Ge2Se5 in C2/m, No. 12
functional: r²SCAN
computed direct band gap: 1.012 eV

Mg2Cu4SiGeS6Se2 in Cm, No. 8
functional: r²SCAN
computed direct band gap: 1.185 eV

Cd2Hg3ZnS6 in Cm, No. 8, P = 8 GPa
functional: HSE06
computed direct band gap: 1.547 eV

36H-SiC, sheared by +2.25% between the [0001] and [11-20] axes
functional: HSE06
computed direct band gap: 3.867 eV
strain energy E_s: 2.815 meV per atom
shear stress: 3.896 GPa
observed: unstrained SiC (cubic, F-43m): smallest direct gap = 6.0 eV (300 K)

CO in Pnma, No. 62
functional: DD-r²SCANH
computed direct band gap: 12.23 eV

BeTe in P-3m1
functional: HSE06+D3
computed direct band gap: 3.460 eV
hole effective mass (harmonic mean over directions): 0.345 m_0
observed: BeTe (zinc blende, F-43m): smallest direct gap = 4.1 eV (300 K, optical reflection)

Cs2PoBr6 in Fm-3m, No. 225
functional: HSE06
computed direct band gap: 3.346 eV

YSeF in P63/mmc, No. 194, lattice fixed to that of YSF
functional: HSE06
computed direct band gap: 3.868 eV